Computed values

| Formula | System | Method | Remark | Core-level O 1s binding energy (from the vacuum level of the adsorbate-free surface, calibrated to one measured line) [eV] | Core-level O 1s binding-energy shift (relative to the substrate's own line) [eV] |
|---|---|---|---|---|---|
| amorphous SiO2 with 4.1 OH per nm² | surface O atom (bonded to Si; accepting an H bond from N, accepting an H bond from O; 0.1 Å below the adsorbate-free surface's top heavy atom) beside reacted NEt3 (turned into C6H16N (with H from the slab, with no bond to the surface)), coverage 0.69 per nm² | PBEsol ΔSCF on r2SCAN+rVV10 geometries | its lab check passed, but had no case like this; one small patch, and a learned potential made the glass; the surface is metastable, as it has a lower form; other products may be lower | 536.01 | -2.15 |
| hydroxylated α-Al2O3(0001), with 15.3 bridging OH per nm² | O atom (in C3H9HfO3; bonded to C and Hf; accepting an H bond from O; one of 3 alike) of the adsorbed product of the step O-H* + Hf(OMe)4 → O-Hf(OMe)3* + MeOH, coverage 0.73 per nm² | HSE06 ΔSCF on r2SCAN+rVV10 geometries | its lab check passed, but had no case like this; the product may have lower forms | 535.03 | 0.88 |
| hydroxylated monoclinic HfO2(-111), with 2.3 terminal OH and 2.3 bridging OH per nm² | O atom (bonded to P, and to Hf of the surface) of intact adsorbed BuPO3H2, coverage 0.76 per nm² | HSE06 ΔSCF on r2SCAN+rVV10 geometries | its lab check passed, but had no case like this; at best metastable, as a reacted form is lower | 536.41 | 1.21 |